- SiO₂ (amorphous, surface OH: 4.1 nm⁻²), band of the bend of OH bonded to Si (mixed with the motion of the slab's own bonds; the lower in wavenumber of 2 such; one mode per cell) at the reacting site before the step O-H* + SiH2I2 → O-SiH2I* + HI, 1.5 nm² cell: rev-vdW-DF2 (remark: such values missed their lab check in r2SCAN+rVV10; one small patch, and a learned potential made the glass; less sure, as it couples to atoms that were held) harmonic wavenumber 817 1/cm